r2SCAN meta-GGA predicts that LiPt2 [Fd-3m] has a Vzz(Li) of 0.00 ×10²¹ V/m².